Within r2SCAN, the (100) tetragonal SrPd₂Al₉ surface (space group I4₁/amd) (outermost layer 2 Al, subsurface 2 Al and Pd) is found to have a work function of 4.39 eV.
Within r2SCAN, C on As's site next to Si on Ga's site in CuAu-I ordered InGaAs2 (space group P-4m2) (an ordered alloy) (remark: C_As–Si_Ga(0) can rearrange into a lower defect) is found to have a binding energy (positive if they attract) (C_As(-1) + Si_Ga(+1) → C_As–Si_Ga(0)) of 0.51 eV.
The (20-1) surface of Al4TiO8 (space group C2/m) (ending in O over Al) was studied in r2SCAN, where its computed gap at face equals 2.06 eV.
Within r²SCAN+U+rVV10, the (311̄) monoclinic C₆H₁₂CaMnO₁₂ surface (space group C2/c) (outermost layer H (out of CH₄O), subsurface H, HO (out of HO₂), half a layer of H₂O₂, O (out of HO₂), CH₃O (out of CH₄O) and O) is found to have a tensile surface stress averaged over directions of 0.4 N/m.
Interstitial O in cubic Y2O3 (space group Ia-3) was studied in HSE06 (remark: further charges may be stable), where its transition level above valence band (+1/0) equals 0.74 eV, its transition level below conduction band (+1/0) equals 4.91 eV, its transition level above valence band (0/-2) equals 2.02 eV and its transition level below conduction band (0/-2) equals 3.63 eV.
A Cr atom occupying a Zn lattice site (Cr(Zn)) in chalcopyrite-type ZnSiP₂ was studied in HSE06, where its transition level above valence band (+1/0) equals 0.34 eV, its transition level below conduction band (+1/0) equals 1.65 eV, its transition level above valence band (0/-1) equals 1.47 eV and its transition level below conduction band (0/-1) equals 0.52 eV.
the (101̄1) hexagonal InTaSe₂ surface (space group P6̄m2) (outermost layer half a layer of Se, subsurface Se and Ta and, on the other side, outermost layer half a layer of Se, subsurface In) was studied in r2SCAN, where its mean surface energy equals 0.58 J/m² and its mean tensile surface stress averaged over directions equals 0.4 N/m.
the (0001) trigonal Ba₃MnSn₂O₉ surface (space group P3̄m1) (outermost layer Sn, subsurface BaO₃, from the bulk band edges) was studied in HSE06, where its ionization energy equals 6.47 eV.